(111)-oriented L12 Cu$_{3}$Au surface
functional: PET-MAD, on structures that it relaxed and DFT didn't
remark: on (111), O next to Cu, H to Au and Cu
H$_{2}$O dissociation barrier starting from the gas-phase molecule, with energies and relaxed structures from a machine-learned interatomic potential: 0.69 eV
energy barrier for H$_{2}$O(ads) dissociation from a machine learning force field (MLFF), with structures optimised by the same model: 1.06 eV
MLIP transition-state energy for H$_{2}$O dissociation on MLIP-relaxed structures: 0.69 eV

(131)-oriented orthorhombic TiMnB$_{3}$ surface (space group Cmcm)
functional: PET-MAD, on structures that it relaxed and DFT didn't
remark: on (131), with the saddle 0.56 eV below the gas
H$_{2}$O dissociation barrier starting from the gas-phase molecule, with energies and relaxed structures from a machine-learned interatomic potential: 0.00 eV

(010)-oriented monoclinic LuWO$_{4}$ surface (space group P2/c)
functional: PET-MAD, on structures that it relaxed and DFT didn't
remark: on (010), with the saddle 0.38 eV below the gas
H$_{2}$O dissociation barrier starting from the gas-phase molecule, with energies and relaxed structures from a machine-learned interatomic potential: 0.00 eV

(0001)-oriented Ti$_{5}$Al$_{2}$C$_{3}$ MAX phase surface
functional: PET-MAD, on structures that it relaxed and DFT didn't
remark: on the Ti side of (0001)
H$_{2}$O dissociation barrier starting from the gas-phase molecule, with energies and relaxed structures from a machine-learned interatomic potential: 0.00 eV

(010)-oriented monoclinic Ti$_{3}$V$_{3}$Ge$_{5}$ surface (space group C2/m)
functional: PET-MAD, on structures that it relaxed and DFT didn't
remark: on (010), with the saddle 0.32 eV below the gas
H$_{2}$O dissociation barrier starting from the gas-phase molecule, with energies and relaxed structures from a machine-learned interatomic potential: 0.00 eV